Calculated properties

PBEsol predicts that Zn3Al2S5Se [R3] ((0001)-plane biaxial strain: -0.5%) has an energy relative to the unstrained structure of 0.323 meV/atom and a mean in-plane stress σ_∥ (positive = tensile) of -0.502 GPa.
SevenNet-0 (machine-learned potential) predicts that NaIF6 [R-3] (remark: doubtful: it relaxed to a cell whose proportions differ from the given one's by over 8%; without LO-TO splitting) has a highest Γ-point phonon frequency of 558 cm-1.
HSE06 predicts that ordered Rb0.5K0.5ZnAs [P-3m1] has a calculated energy band gap of 1.02 eV.
HSE06 gives CdAl4As4Te [R3m] a cell volume per atom of 24.9 Å³/atom.